β1-Cu3Al (Fm-3m), Li substituting for Cu (next to 4 Al and 4 Cu), 16.7% Li | PBEsol | density of states N(E) averaged over approximately E<sub>F</sub> ± 0.4 eV 0.270 states/eV per atom
rhombohedral ZnSc<sub>4</sub>MgO<sub>8</sub> (R3m), neutral scandium vacancy (6-fold site), 28-atom supercell | MS-B86bl | net spin magnetization integrated over the cell 3.001 Bohr magnetons | highest spin magnetic moment among all atomic sites 0.690 Bohr magnetons
tetragonal CuAg<sub>3</sub> (P4/nmm) | r2SCAN+D3(BJ)-ATM | volume per atom 16 A^3/atom
tetragonal InRu<sub>3</sub>Zr<sub>2</sub> (P4/mmm), neutral zirconium vacancy, 24-atom supercell | r²SCAN | density of states N(E) averaged over approximately E<sub>F</sub> ± 0.4 eV 0.659 states/eV per atom
monoclinic Nb<sub>2</sub>PdSe<sub>6</sub> (C2/m), neutral niobium self-interstitial, 27-atom supercell, elemental reference states | SevenNet-l3i5 (machine-learned potential) (remark: doubtful: it includes the strain energy of another functional's geometry) | E<sub>f</sub> 0.1 eV
monoclinic MnNaSi<sub>2</sub>O<sub>6</sub> (C2/c), (001) surface plane, 10.4 Å slab | HISS (remark: doubtful: it includes the strain energy of another functional's geometry) | surface energy per unit area 1.4 J m⁻²
β-CuRbC<sub>2</sub>, (110) surface plane, 9.5 Å slab | r²SCAN | electron affinity (EA) 2.5 eV
orthorhombic Cr<sub>4</sub>N (Fdd2), (010) surface plane, 4.6 Å slab | PBEsol (remark: doubtful) | density of states N(E) averaged over approximately E<sub>F</sub> ± 0.2 eV 0.586 states/eV per atom | spin polarization P close to the Fermi level 7.02 %
chalcopyrite magnesium silicon phosphide, nickel substituting for silicon, substituted fraction x = 1/16 | TM | net spin magnetization integrated over the cell 1.996 Bohr magnetons | highest spin magnetic moment among all atomic sites 0.751 Bohr magnetons
Ba3Sr3ZrO8 (C2/m) | PBEsol | orientationally averaged effective hole mass (harmonic average) 0.865 m_0 | G<sub>Hill</sub> 48.05 GPa | Hill-averaged Young's modulus 121.6 GPa | Poisson's ratio (Voigt–Reuss–Hill average) 0.265 | longitudinal wave velocity of the polycrystalline aggregate 5.340 km s⁻¹ | polycrystalline shear wave velocity 3.018 km s⁻¹
rhombohedral AlZn<sub>2</sub>Au<sub>4</sub>Mg (R-3m), (10-10) surface plane, 5.2 Å slab | r²SCAN | WF 4.5 eV
ScAu (Pm-3m), Y substituting for Sc, 1 in 16 | PBEsol | density of states N(E) averaged over approximately E<sub>F</sub> ± 0.4 eV 0.822 states/eV per atom